Calculated properties

With HSE06, we obtain for pyrochlore V2Lu2O7 a bulk modulus in HSE06 of 221 GPa, a shear modulus in HSE06 of 104 GPa and a Young's modulus in HSE06 of 270 GPa.
Calculations on Li2Cs2GeO4 (P-1, No. 2) with HSE06 yield a bulk modulus in HSE06 of 37 GPa, a shear modulus in HSE06 of 19 GPa and a Young's modulus in HSE06 of 49 GPa.